Computed values

Compound; System; Method; Remark; Reactant adsorption energy (negative if bound) [eV]; ΔE from infinitely separated reactants to infinitely separated products [eV]; ΔE_rxn (separated reactants → separated products, best site found) [eV]; net energy change for adsorption plus surface reaction, starting from separated reactants and excluding product desorption [eV]; Desorption energy of the gaseous byproduct [eV]
amorphous SiO2 with 4.1 OH per nm²; reaction O-H* + Ta(NMe2)5 → O-Ta(NMe2)4* + HNMe2 (first ligand exchange), 1.45 nm² cell; RPBE//r2SCAN+rVV10; "not checked against measurements; one patch of a glass that a learned potential made"; 0.50; -0.65; -0.87; 0.31; -0.95